AgZn3Al3 (space group P63/m) was studied in r²SCAN, where its average Bader volume of Ag equals 19.3 Å^3, its average Bader volume of Zn equals 15.6 Å^3 and its average Bader volume of Al equals 14.3 Å^3.
Within r²SCAN, Zr6PdAl2 (space group P-62m) is found to have a main component Vzz of the EFG tensor at Pd of 19.0 ×10²¹ V/m², a η of the EFG at Pd of 0.00, an abs(CQ) for Pd of 303 MHz, a highest-frequency Pd NQR line of 90.9 MHz, a main component Vzz of the EFG tensor at Al of 3.25 ×10²¹ V/m² and a η of the EFG at Al of 0.00.